Crystal  Space group  Case  lab value  Theory  Remark  Result
monoclinic PbWSSe₃  No. 6  -  -  DFT (LDA)  doubtful: it includes the strain energy of another functional's geometry  formation enthalpy -0.27 eV/atom
monoclinic La₃Ag₂NiGa₂Sn  No. 8  -  -  r2SCAN+rVV10  -  density of states within about 0.4 eV of the Fermi energy 0.612 states/eV per atom; total-energy difference E − E(ordered Amm2) 3.714 meV/atom
Cu2CdSnTe4  I-42m  +2.4% biaxial strain in the (110) plane  -  MACE-MPA-0 (machine-learned potential)  -  E(ε) − E(0) 8.004 meV/atom; mean in-plane stress σ∥ (positive = tensile) 1.676 GPa
tetragonal Mg₂Pt₉Ru  No. 123  -  -  HISS  -  computed bandgap 0.00 eV
AuRhO2  R-3m  -  -  DFT-PBEsol  -  C33 380.0 GPa; C44 32.17 GPa; νH 0.382; longitudinal wave speed cL in a polycrystal 4.852 km/s; transverse elastic wave velocity in the polycrystal 2.122 km/s; Debye temperature (elastic) 307.8 K
rhombohedral Ge₇S₆Se  No. 148  -  -  PET-MAD-S 1.6 (machine-learned potential)  -  cell volume per atom 21.3 A^3/atom
monoclinic Ge₂H₂Cl₄  No. 14  -  -  HSE06+D3  -  cell volume per atom 25.8 A^3/atom
orthorhombic Ni₅B₂  No. 65  spins alternating (100) planes  -  DFT-r2SCAN  doubtful: a label or description may not fit the structure that was computed  cell volume per atom 9.1 A^3/atom
monoclinic VAu  No. 11  -  -  DFT-PBEsol  -  a-axis lattice constant 2.731 angstrom; lattice parameter b 2.742 angstrom; lattice constant c 8.080 angstrom; density ρ 13.62 g cm⁻³; nearest-neighbor distance averaged over all atoms 2.602 angstrom; lattice parameter β (conventional cell) 92.77 °
tetragonal Cd₄SSe₂Te  No. 123  -  -  SG4  -  formation enthalpy -0.39 eV/atom
tetragonal BaVO₂H  No. 123  -  -  PBEsol+SOC  -  density of states within about 0.2 eV of the Fermi energy 0.397 states/eV per atom; maximum spin magnetic moment on a single atom 1.672 Bohr magnetons; maximum absolute local orbital moment 0.020 Bohr magnetons
orthorhombic ZFO  No. 74  -  ZnFe2O4 (franklinite, Fd-3m): bulk modulus 174.8 GPa (adiabatic, ultrasonic)  DFT-HSE06  -  bulk modulus B 194 GPa
monoclinic CsPF₄  No. 5  -  -  DFT (LDA)  -  formation enthalpy -2.71 eV/atom
trigonal Zr₂Au₄Cd₃  No. 164  -  -  DFT-r2SCAN  -  formation enthalpy -0.40 eV/atom
rhombohedral BaPd₂Ga  No. 166  -  -  DFT-HSE06  -  computed bandgap 0.00 eV
monoclinic NaCP  No. 8  at 0.5 GPa  -  DFT-HSE06  -  electron effective mass m* 0.59 m_e